First-principles data

With HSE, we obtain for an As substitutional on Ga (As_{Ga}) in zinc blende gallium monophosphide (charge -1, spin 1/2, about C3v symmetry, nucleus: P with 3 Ga at 2.32 Å, 3.17 Å from the atom with the most spin) a Voronoi spin population of the atom of 0.034 electrons, a s-orbital spin population in the atom's PAW sphere of 0.005 electrons, a spin-up minus spin-down p occupation in the atom's PAW sphere of 0.010 electrons and a N_d↑ − N_d↓ in the atom's PAW sphere of 0.002 electrons.